Calculated properties

Calculations on C₆H₆N₄O₂ [P-1, no. 2] (-3% biaxial strain in the (001) plane) with HSE06+D3 yield a theoretical E_g^dir of 3.998 eV, an E_strain of 1.958 meV per atom and an average in-plane stress (σ_xx + σ_yy)/2 (tensile > 0) of -0.849 GPa.
With vdW-DF3-opt1, we obtain for Al₄GaP₅ [I-4, no. 82] a theoretical E_g^dir of 2.030 eV.
With PBEsol, we obtain for Al₄B₂N₄AsP [Cm, no. 8] a theoretical E_g^dir of 0.876 eV.
With SCAN0, we obtain for C₁₀H₁₈Br₂N₄S₂Sn [P-1, no. 2] (at 6 GPa) a theoretical E_g^dir of 5.429 eV.
With GLLB-SC, we obtain for SbSe₂ [C2/m, no. 12] (+3% biaxial strain in the (001) plane) a theoretical E_g^dir of 1.796 eV.
With DD-RSH-CAM, we obtain for ScAl₆GaN₈ [P3m1, no. 156] a theoretical E_g^dir of 5.198 eV and a median photon energy of the optical transitions of 10.70 eV.
Calculations on In₅GaAlP₇ [R3m, no. 160] (+1.2% biaxial strain in the (0001) plane) with HSE06 yield a theoretical E_g^dir of 1.374 eV.
Calculations on BaAl₂ZrO₆ [P2₁/c, no. 14] (-1.2% biaxial strain in the (001) plane) with HSE06@PBE yield a theoretical E_g^dir of 5.766 eV.